Compound & Symmetry & Method & Average electron effective mass [m_e] & expt. \\
\hline
Mg2Ga2O5 & P63/mmc & SCAN & 0.28 & - \\
indium(III) oxide & C2/m & r2SCAN meta-GGA & 0.16 & In2O3 (cubic, Ia-3): electron mass = 0.3 m_e \\